Calculated properties

According to LAK on r2SCAN geometries, a Ga atom (bonded to 5 O at 1.83 to 2.04 Å) in amorphous InGaZnO4 of low density (5.53 g/cm³) (defect-free, quenched sample 7) (remark: such values missed their lab check; a learned potential made the glass) has a ⁷¹Ga QCC (C_Q) of 13.7 MHz.